crystal	symmetry	theory	result
Tl5Ca3Cl12	P-62m, No. 189	r²SCAN+rVV10	bare Drude plasma energy 1.14 eV; lowest of the three principal unscreened plasma energies 0.66 eV; ħω of the lowest plasmon 0.90 eV; width of the transparent window on the high-energy side of the plasmon 0.93 eV; fraction of incident sunlight absorbed by an opaque specimen 88 %; visible light transmittance of a 10 nm film 95 %
Ca2AuZn	Amm2	r2SCAN meta-GGA	bare Drude plasma energy 4.57 eV; lowest of the three principal unscreened plasma energies 3.62 eV; ħω of the lowest plasmon 4.11 eV; width of the transparent window on the high-energy side of the plasmon 0.00 eV; plasmonic figure of merit −ε′/ε″ at 633 nm 1.5; fraction of incident sunlight absorbed by an opaque specimen 30 %
BaRhSn3	I4mm, No. 107	r2SCAN meta-GGA	bare Drude plasma energy 3.66 eV; lowest of the three principal unscreened plasma energies 3.45 eV; ħω of the lowest plasmon 12.44 eV; fraction of incident sunlight absorbed by an opaque specimen 41 %; visible light transmittance of a 10 nm film 29 %; hyperbolic spectral bandwidth Δ(ħω) 0.00 eV
Sc2Zn2Ga	Cmmm, No. 65	r2SCAN meta-GGA	bare Drude plasma energy 4.62 eV; lowest of the three principal unscreened plasma energies 3.95 eV; ħω of the lowest plasmon 13.96 eV; plasmonic figure of merit −ε′/ε″ at 633 nm 0.17; fraction of incident sunlight absorbed by an opaque specimen 43 %; visible light transmittance of a 10 nm film 35 %
RhCuSi	P4/nmm	r2SCAN meta-GGA	bare Drude plasma energy 3.99 eV; lowest of the three principal unscreened plasma energies 3.45 eV; ħω of the lowest plasmon 19.39 eV; fraction of incident sunlight absorbed by an opaque specimen 48 %; visible light transmittance of a 10 nm film 18 %; hyperbolic spectral bandwidth Δ(ħω) 0.00 eV
V5MoAl2	P-4m2, No. 115	r2SCAN meta-GGA	bare Drude plasma energy 2.88 eV; lowest of the three principal unscreened plasma energies 2.66 eV; ħω of the lowest plasmon 19.26 eV; plasmonic figure of merit −ε′/ε″ at 633 nm 0.08; fraction of incident sunlight absorbed by an opaque specimen 37 %; visible light transmittance of a 10 nm film 16 %
Sc5NiPt4	P4/mmm, No. 123	r2SCAN meta-GGA	bare Drude plasma energy 6.71 eV; lowest of the three principal unscreened plasma energies 6.21 eV; ħω of the lowest plasmon 12.24 eV; plasmonic figure of merit −ε′/ε″ at 633 nm 0.83; fraction of incident sunlight absorbed by an opaque specimen 36 %; visible light transmittance of a 10 nm film 55 %
Y4Zn2InAl	R-3m, No. 166	r2SCAN meta-GGA	bare Drude plasma energy 2.68 eV; lowest of the three principal unscreened plasma energies 2.41 eV; ħω of the lowest plasmon 12.80 eV; fraction of incident sunlight absorbed by an opaque specimen 45 %; visible light transmittance of a 10 nm film 20 %; hyperbolic spectral bandwidth Δ(ħω) 0.00 eV
Au2CuGa	Amm2, No. 38	r2SCAN meta-GGA	bare Drude plasma energy 7.61 eV; ħω of the lowest plasmon 11.82 eV; plasmonic figure of merit −ε′/ε″ at 633 nm 0.94; fraction of incident sunlight absorbed by an opaque specimen 27 %; visible light transmittance of a 10 nm film 26 %; hyperbolic spectral bandwidth Δ(ħω) 0.00 eV
Mg6RuZn12	R-3, No. 148	r2SCAN meta-GGA	bare Drude plasma energy 4.67 eV; lowest of the three principal unscreened plasma energies 4.10 eV; ħω of the lowest plasmon 12.61 eV; plasmonic figure of merit −ε′/ε″ at 633 nm 0.75; fraction of incident sunlight absorbed by an opaque specimen 26 %; visible light transmittance of a 10 nm film 17 %
NbPN3	Amm2	r2SCAN meta-GGA	bare Drude plasma energy 2.11 eV; lowest of the three principal unscreened plasma energies 0.64 eV; ħω of the lowest plasmon 1.13 eV; interband absorption edge 1.60 eV; width of the transparent window on the high-energy side of the plasmon 0.47 eV; fraction of incident sunlight absorbed by an opaque specimen 74 %
NbV3Ga2	C2/m, No. 12	r2SCAN meta-GGA	bare Drude plasma energy 2.45 eV; lowest of the three principal unscreened plasma energies 2.27 eV; ħω of the lowest plasmon 19.05 eV; fraction of incident sunlight absorbed by an opaque specimen 42 %; visible light transmittance of a 10 nm film 18 %; hyperbolic spectral bandwidth Δ(ħω) 0.00 eV